Calculated properties

* an O vacancy with added N near the interface of amorphous HfO2 on amorphous InGaZn4O7, 0.6 Å into the amorphous InGaZn4O7 from interface 1: HSE06 hybrid DFT (remark: one site in one model; the glass itself may hold the carrier; this method missed its lab check) E_t − E_v (+1/-1), a-InGaZn₄O₇ 1.71 eV
* O-deficient site (V_O) with added S close to the a-Al₂O₃/a-InGaZn₄O₇ interface, 0.2 Å deep in a-Al₂O₃, measured from interface 1: HISS (remark: one site in one model; a metastable level in HSE06; the glass itself may hold the carrier; the same calculation in HSE06 missed its lab check) E_t − E_v (+2/+1), a-InGaZn₄O₇ 2.69 eV